First-principles data

Fe₂CoNiB₄ (space group Pm), substitutional Mo impurity at the Fe site (Mo_{Fe}) (site 1 of 2), substitution level 1/8
functional: PBE
density of states within about 0.4 eV of the Fermi energy: 0.579 states/eV per atom
spin polarization near the Fermi level: -17.72 %
total magnetization of the cell: 3.717 μ_B
largest single-site spin moment (m_max): 1.112 μ_B

TaTi5C4Si2 (space group P3m1), Ga substituting for Si (12-fold site), 16.7% Ga
functional: RPBE
density of states within about 0.4 eV of the Fermi energy: 0.311 states/eV per atom

breithauptite (NiSb), neutral missing Ni atom (v_{Ni}), 48-atom supercell
functional: PBE
density of states within about 0.4 eV of the Fermi energy: 0.604 states/eV per atom

TaNbW₂S₈ (space group P1), substitutional Mo impurity at the W site (Mo_{W}) (site 2 of 2), substitution level 1/4
functional: LDA
remark: doubtful
density of states within about 0.4 eV of the Fermi energy: 0.425 states/eV per atom

Ta3TiC4 (space group C2/m)
functional: r2SCAN
density of states within about 0.4 eV of the Fermi energy: 0.300 states/eV per atom

EuMnCoAs2 (space group I-4m2)
functional: PBEsol
remark: doubtful
density of states within about 0.4 eV of the Fermi energy: 1.168 states/eV per atom
spin polarization near the Fermi level: 43.93 %

WMo₃N₄ (space group P6̄m2), substitutional S impurity at the N site (S_{N}) (next to 3 Mo and 3 W), 25% S substitution
functional: PBEsol
density of states within about 0.4 eV of the Fermi energy: 0.550 states/eV per atom

AuAg₃ (space group P6̄m2), substitutional Pt impurity at the Au site (Pt_{Au}), 25% Pt substitution
functional: LDA
remark: doubtful
density of states within about 0.4 eV of the Fermi energy: 0.310 states/eV per atom